{"compound": "monoclinic ZrO2", "space_group": "P21/c", "system": "Nb on Zr's site next to Sr on Zr's site, charge 0, spin 1/2, about C1 symmetry, nucleus: Nb with 7 O at 1.83 to 2.30 Å, part of the defect, 3.92 Å from the atom with the most spin", "method": "HSE06 hybrid DFT", "remark": "transition-metal guests' couplings missed their lab check; this charge is never the stable one", "⁹³Nb HFC principal value (smallest in magnitude) [MHz]": 0.21, "principal component of A(⁹³Nb) with the second-largest absolute value [MHz]": -0.46, "largest-magnitude principal value of the ⁹³Nb hyperfine tensor [MHz]": -0.49, "core-polarisation contribution to A_iso(⁹³Nb) [MHz]": 0.02}